Task: estimate the PBEsol ΔSCF on r2SCAN+rVV10 geometries result for a C atom (in a molecule with no bond to the surface; bonded to H and 2 C) of intact adsorbed hexafluoroacetylacetone (enol) on OH-terminated amorphous SiO2 (4.1 OH nm⁻²) (surface coverage 0.69 nm⁻²) (remark: its lab check passed, but had no case like this; one small patch, and a learned potential made the glass; the surface is metastable, as it has a lower form).
Answer: C 1s core-level binding energy (CLBE, from the surface's pre-adsorption vacuum level, aligned to one measured peak) 291.11 eV